formula	symmetry	system	method	remark	result
reaction 5 TiCl4(g) + 16 Si2Cl6(g) → Ti5Si3(s) + 29 SiCl4(g)	-	-	rev-vdW-DF2	this method missed its lab check, putting depositions too far uphill	reaction energy (electronic) 1.59 eV; free energy change of the reaction at 200 °C, 1 bar of each gas -2.16 eV; free energy change of the reaction at 300 °C, 1 bar of each gas -2.82 eV; free energy change of the reaction at 400 °C, 1 bar of each gas -3.44 eV
rhombohedral InGaZnO4 (R3m) with As substituting for 11.1% of the Zn (1.4×10²¹ dopants per cm³)	-	crystal with Ga and Zn in separate layers, ordered array of neutral dopants, lattice fixed at undoped r2SCAN, site symmetry 1, no SOC	r²SCAN	the same calculation in HSE06 missed its lab check; another form is close in energy, and other methods may prefer it	calculated dopant-induced band-gap change ΔEg between host-derived band edges 0.267 eV
gas-phase dissociative electron attachment e⁻ + PtHMe(cod) → PtH(cod) + CH3⁻	-	cod: 1,5-cyclooctadiene	r²SCAN-D4//ωB97X-D3(BJ)	not checked against measurements	thermochemical threshold at 0 K 3.03 eV
MoCl4/SiH3N(CH3)2 thermal ALD of MoSi2 on Mo/Si-terminated tetragonal MoSi2(110)	-	doses: 10 Pa for 2 s then 100 Pa for 10 s, with 5 s purges	a mean-field microkinetic model on r²SCAN+rVV10//rev-vdW-DF2 (worse than guessing on published processes)	this model missed its lab check; saturation is unsure, as dense layers rebuild the surface	T_min of the ALD window (scan range 50–400 °C) 250 °C; maximum deposition temperature within the ALD window, scanned from 50 to 400 °C 250 °C
GaP:O (F-43m, N_O = 3.9×10²⁰ cm⁻³, 1.56% of P sites)	-	non-SOC calculation, ordered array of neutral impurities, host at its undoped r2SCAN lattice constants	TASK on r²SCAN geometries	not checked against measurements	position of the L conduction-band minimum relative to Ec before doping 0.232 eV; change from undoped to doped in the band-edge-referenced energy of the L conduction valley 0.008 eV; Γ-valley energy relative to the conduction band minimum in the undoped host 0.797 eV; Γ-valley energy relative to the conduction band edge (doped minus undoped) -0.030 eV
interface model of orthorhombic Hf0.5Zr0.5O2(100) on a-SiO2	-	O vacancy (charge +2; 3.0 Å into the orthorhombic Hf0.5Zr0.5O2 from the interface; nearest its centre are O at 2.2 Å, O at 2.2 Å and Hf at 2.3 Å) in a stack	PBEsol on HSE06 geometries	atoms' shifts narrowly missed their lab check; one small model of the interface; the alloy is an ordered stand-in	defect-induced O 1s BE shift in the initial-state approximation (one atom, 3.3 Å from the defect center) 0.46 eV; defect-induced O 1s BE shift in the initial-state approximation (one atom, 3.5 Å from the defect center) 0.23 eV; defect-induced O 1s BE shift in the initial-state approximation (one atom, 3.6 Å from the defect center) 0.46 eV; defect-induced Zr 3d BE shift in the initial-state approximation (one atom, 3.6 Å from the defect center) 0.49 eV; defect-induced O 1s BE shift in the initial-state approximation (one atom, 3.7 Å from the defect center) 0.16 eV
tetragonal strontium titanium trioxide	-	sodium-on-strontium substitution adjacent to a sodium-on-strontium substitution, charge -1, spin 1/2, about C1 symmetry, nucleus: Sr with 12 O at 2.63 to 2.92 Å, 2.92 Å from the atom with the most spin	HSE06	this charge is never the stable one; some of the distortion may be the host's own	⁸⁷Sr quadrupole coupling e²Qq/h 8.44 MHz; asymmetry parameter η 0.34; spin density integrated over the atom's Voronoi cell -0.003 electrons; net s-electron spin within the atom's projector augmented-wave sphere -0.002 electrons; atomic d spin population ρd (PAW sphere) -0.002 electrons
tetragonal zirconium(IV) silicate (ZrSiO4)	I41/amd, no. 141	oxygen vacancy adjacent to a lanthanum-on-zirconium substitution, charge -2, spin 1/2, about Cs symmetry, nucleus: O with 1 Si at 1.61 Å, 1 Zr at 2.08 Å and 1 La at 2.60 Å, 4.67 Å from the atom with the most spin	DD-PBE0 on HSE06 geometries	-	Fermi contact hyperfine coupling a_iso of ¹⁷O -6.26 MHz; ¹⁷O anisotropic HFCC A_aniso (A∥ = A_iso + 2A_aniso) -0.62 MHz; eQV_zz/h at the ¹⁷O nucleus -3.43 MHz; spin density integrated over the atom's Voronoi cell 0.005 electrons
anatase-type TiO2 with Ti-site co-doping by 1 Pb and 2 Ta per 16 formula units	-	most stable arrangement identified, P1 cell fully relaxed at 0 GPa, ideal anatase axis convention with a ≤ b	PBEsol	the same calculation in r2SCAN+rVV10 missed its lab check; the cell is polar, so this may be a frozen ferroelectric's response	frequency of the a-polarised soft phonon 195 cm⁻¹; b-axis soft-mode frequency 140 cm⁻¹; soft-mode frequency ωs in the c direction 256 cm⁻¹; ratio of the soft-mode dielectric strength to the ionic permittivity along a 0.12; relative contribution of the soft mode to the lattice dielectric constant along b 0.11; fractional soft-mode contribution to ε_ion along c 0.14
ferroelectric o-phase (Pca21) Hf0.5Zr0.5O2 (001) layer between two grounded W (110) contacts	-	thickness 8 cation layers, ordered alloy, bcc-W strained to the film's in-plane lattice, single domain, abrupt interfaces, cubic fluorite as the polarization reference, top interface enriched by 1/6 O per outermost cation, polarization pointing up	PBEsol on r²SCAN+rVV10 geometries	not checked against measurements	electron barrier shift ΔΦe at the upper interface (nonstoichiometric minus stoichiometric) -0.03 eV
amorphous Ga2O3	-	Ga atom (with a share of the trapped electrons; neighbours O at 1.87, 1.87 and 1.92 Å; nearest metal Ga at 2.33 Å; 2.49 Å from the defect) at interstitial H (charge -1; as a hydroxyl; nearest metals Ga at 2.5 Å, Ga at 2.5 Å, Ga at 2.8 Å, Ga at 2.9 Å and Ga at 3.1 Å)	r²SCAN	such values missed their lab check; a learned potential made the glass; metals trap two of the electrons	C_Q (e²qQ/h) of ⁷¹Ga -24.0 MHz; electric field gradient asymmetry parameter 0.38
monoclinic hafnium(IV) oxide	P21/c, no. 14	zirconium-on-hafnium substitution adjacent to a tin-on-hafnium substitution, charge -1, spin 1/2, about C1 symmetry, nucleus: Sn with 6 O at 2.07 to 2.36 Å, part of the defect and with the most spin	PBEsol on HSE06 geometries	this charge is never the stable one; the isotropic part lacks core polarization	isotropic ¹¹⁹Sn hyperfine coupling constant A_iso -22701 MHz; anisotropic ¹¹⁹Sn hyperfine coupling constant b (A∥ = a + 2b) -53.8 MHz
the reaction Co(tmeda)Cl2* → Co(CH3N(CH2)CH2CH2N(CH3)CH3)Cl2* + H* on Si-terminated CoSi2(111) precovered with 8.1 Cl per nm²	-	1.49 nm² cell, tmeda: tetramethylethylenediamine	RPBE//rev-vdW-DF2	the barrier may be far too high, as the path may not begin at the reactant's lowest pose; the surface itself rearranges; the clean surface was searched harder than the layer; it binds differently on the clean surface	difference in gas-referenced transition-state energy between the covered and clean surfaces (covered − clean) 2.51 eV
amorphous Ga-Zn mixed oxide with a molar Ga-to-Zn ratio of 1:2	-	O atom (neighbours Ga at 1.95 Å (which has 3 O), Zn at 1.97 Å (4 O), Zn at 1.99 Å (4 O), Zn at 2.03 Å (3 O); 2.3 Å from the defect) at an O vacancy with one H 2.1 Å away (charge 0; as H on metal; the missing O was bonded to 1 Ga and 3 Zn; the metals nearest to the vacant site are Ga at 1.7 Å, Zn at 2.1 Å, Zn at 2.4 Å, Zn at 2.4 Å and Zn at 3.3 Å)	r²SCAN	a learned potential made the glass; it may ionize in a larger cell; this form is never the stable one in HSE06	s-channel spin population in the atom's projector augmented-wave sphere 0.011 electrons; p-orbital spin population in the atom's PAW sphere 0.045 electrons
amorphous multicomponent oxide with In, Ga and Zn cations in a mole ratio of 1:3:6	-	O atom (neighbours Ga at 1.82 Å (which has 4 O), Zn at 1.98 Å (4 O), In at 2.06 Å (4 O)), quenched structure 7, no defects, broadening of 1 eV, energy axis shifted so the ZnO peak matches experiment	LAK with a full core hole on r²SCAN geometries	not checked against measurements; a learned potential made the glass	absolute height of the 1st of 3 peaks in the oxygen K-edge absorption spectrum 0.90 Mb; σ_peak (O K-edge, 2nd of 3 peaks) 1.14 Mb; photoabsorption cross-section σ at the 3rd of 3 O K-edge peaks 0.69 Mb
pristine Ta(110)	-	Xe atom (no bond to the surface) of reacted XeF2 (split into Xe (with no bond to the surface) and 2 × F (on Ta)), adsorbate coverage of 0.81 per nm²	RPBE ΔSCF on r²SCAN+rVV10 geometries	its lab check passed, but had no case like this; other products may be lower	EB(Xe 3d5/2) (EF = 0, calibrated to one experimental line) 670.41 eV
reaction Sc(MeCp)3* + H* → Sc(MeCp)2* + MeCpH* on Al/Sc-terminated Al3Sc(111) precovered with 6.9 H per nm²	-	2.03 nm² cell, MeCpH: 1-methylcyclopentadiene	optB88-vdW//rev-vdW-DF2	the same calculation in rev-vdW-DF2 missed its lab check on clean surfaces' barriers; the surface itself rearranges; the layer rearranges into a higher form than its reference, and a lower one may exist; the search may have missed a lower arrangement of the layer; the path may rise further; the barrier may be too low, as DFT didn't follow the whole path; only an estimate, as no saddle converged	reaction barrier referenced to the separately adsorbed reactants 1.56 eV
Ru(acac)2(CO)2 adsorbed on Ru(10-11)	-	acac: acetylacetonate	detailed balance with unit sticking on r²SCAN+rVV10//rev-vdW-DF2	the same calculation in rev-vdW-DF2 missed its lab check on binding energies	log10 k_des(200 °C) in s⁻¹ -37.8; log10 k_des(300 °C) in s⁻¹ -27.3; log10 k_des(400 °C) in s⁻¹ -19.9
wurtzite AlN	P63mc	Sc on Al's site next to Zr on Al's site, charge -1, spin 1, about Cs symmetry, nucleus: Al with 4 N at 1.83 to 1.90 Å, 3.24 Å from the atom with the most spin, mean of 2 alike	PBEsol on HSE06 geometries	the sign means little, as η is near 1	²⁷Al CQ -2.86 MHz
4H-carborundum	-	hydrogen interstitial adjacent to an aluminum-on-silicon substitution, k configuration on the Si sublattice, M(q = -1) = 1 μ_B, M(q = -2) = 0 μ_B	HISS + one-dimensional multiphonon theory with HSE06 coupling	one charge is never the lowest (negative U); the pair isn't bound at some charges; from an extrapolated curve; other routes probably dominate; such values missed their lab check badly, and real capture can be far faster	σp (direct multiphonon, 300 K, q = -2) 2.7e-18 cm²
Nb_3/TiC(100) (clean surface)	-	lowest total energy among the structures sampled, no cluster-surface reaction	r²SCAN+rVV10	this method missed its lab check; rests on an intact structure that is metastable against reacting with the surface	cluster binding energy per atom vs. separated adatoms on the surface (positive = bound) 0.72 eV; ΔE for detaching one adatom to infinite separation on the surface 1.41 eV; formation energy per atom relative to the bulk metal 1.49 eV; average energy per atom needed to remove all atoms of the cluster from the surface to vacuum as free atoms 5.27 eV
rutile tin(IV) oxide	P42/mnm, no. 136	antimony-on-tin substitution adjacent to a nitrogen-on-oxygen substitution, charge +1, spin 1/2, about Cs symmetry, nucleus: Sb with 5 O at 1.98 to 2.01 Å and 1 N at 2.07 Å, part of the defect, 2.07 Å from the atom with the most spin	HSE06	-	f-projected spin magnetization within the atom's PAW sphere 0.004 electrons
a-Al2O3/a-In3GaZn2O8 stack	-	O atom (bonded to 1 H at 1.02 Å and 2 Al at 1.75 to 1.81 Å; bonded to the added H; 3.6 Å into the amorphous Al2O3 from the interface) at interstitial H (charge +1; 4.1 Å into the amorphous Al2O3 from the interface) in a stack	r²SCAN ΔSCF on HSE06 geometries	atoms' shifts narrowly missed their lab check; one small model of the interface; includes a wider rearrangement of the stack	O 1s CLS vs. mean BE inside defect-free a-Al2O3 1.35 eV
amorphous In-Zn mixed oxide with a molar In-to-Zn ratio of 2:1	-	In atom (bonded to 6 O at 2.08 to 2.35 Å), undefected host, quenched structure no. 8	LAK on r²SCAN geometries	such values missed their lab check, which had only other elements; a learned potential made the glass	¹¹⁵In C_Q -87 MHz